Crystal, Space group, Case, Method, Remark, Result
Ca3Pt4Si2(010) surface, C2/m, t_film = 6.4 Å, HSE06, -, "near-Fermi-level density of states (DOS, window half-width ≈ 0.2 eV) 0.338 states/eV per atom"
HfZr2N, R-3m, "(11-20) surface, 4.8 Å film", PBEsol, -, "near-Fermi-level density of states (DOS, window half-width ≈ 0.2 eV) 1.034 states/eV per atom"
PuRu(110) surface, Pm-3m, t_film = 9.4 Å, r2SCAN, doubtful, "near-Fermi-level density of states (DOS, window half-width ≈ 0.2 eV) 1.303 states/eV per atom; spin polarisation in the vicinity of the Fermi level 47.51 %; maximum atom-resolved spin moment 5.168 μB"
TaNb8, I4/mmm, -, r2SCAN+SOC, -, "near-Fermi-level density of states (DOS, window half-width ≈ 0.2 eV) 1.418 states/eV per atom"
CuZnOS(11-20) surface, P3m1, t_film = 5.0 Å, vdW-DF2, -, "near-Fermi-level density of states (DOS, window half-width ≈ 0.2 eV) 0.797 states/eV per atom"
Pd6Sn2Si(10-10) surface, P-62m, t_film = 12.0 Å, PBEsol, -, "near-Fermi-level density of states (DOS, window half-width ≈ 0.2 eV) 0.316 states/eV per atom"
Ti2NbCN2, I4/mmm, -, r2SCAN-L, -, "near-Fermi-level density of states (DOS, window half-width ≈ 0.2 eV) 0.365 states/eV per atom"
CoNi2, -, "(0001) film, parent-cubic {111} orientation, with a thickness of about 12 Å", MVS, -, "near-Fermi-level density of states (DOS, window half-width ≈ 0.2 eV) 1.140 states/eV per atom; spin polarisation in the vicinity of the Fermi level -76.05 %; maximum atom-resolved spin moment 1.925 μB"